DFT results

ruthenium iridium oxide Ru3IrO8 (Cmmm)
functional: r²SCAN
remark: doubtful
longest O bond length in the first coordination shell: 2.003 Å

GeSi2O6 (C2)
functional: GGA-PBE
V/N: 13.7 Å^3/atom

cesium tantalum niobium oxide Cs2TaNbO6 (Fm-3m)
functional: MACE-MPA-0 (machine-learned potential)
formation energy: -2.43 eV/atom

intermetallic Mn2FeCo (P4mm), +1.5% isotropic strain within the (110) plane
functional: GGA-PBE
V/N: 11.7 Å^3/atom

Mg6S3SeTe2 (P3m1)
functional: PET-OMat-S (machine-learned potential)
V/N: 27.2 Å^3/atom

h-BN (P63/mmc), +2% uniaxial strain along [1-100]
functional: DFT-LDA
remark: doubtful
hole effective mass (harmonic mean over directions): 0.910 mₑ

tantalum titanium oxide TaTiO4 (Cmmm), +1.5% (100) biaxial strain, out-of-plane dimension fixed
functional: GGA-PBE
mean nearest-neighbor separation: 2.028 Å
shortest center-to-vertex distance in the Ta coordination polyhedron: 2.018 Å
longest Ta bond length in the first coordination shell: 2.044 Å

InAlAsP (Pmm2), +2% uniaxial strain along [100]
functional: PBE0@PBE
computed band gap: 2.27 eV